Computed values

r2SCAN meta-GGA run on monoclinic MgSnGe2As4 in Cm, no. 8 (remark: doubtful) finished: DOS within ~0.2 eV of EF = 0.087 states/eV per atom
DFT (PBE) run on Pb3GeSSe2Te, free-standing 2D crystal, +1.5% uniaxial strain along the shortest lattice vector finished: effective mass of electrons = 0.14 m_0
DFT (PBEsol) run on SnZrSSe3, sheet (remark: doubtful) finished: E_vac − EF = 5.93 eV
DFT (PBEsol) run on monoclinic ordered Sn0.25Ge0.75Se in C2/m, no. 12, biaxially strained by -0.5% in the (001) plane finished: volume per atom = 22.5 A^3/atom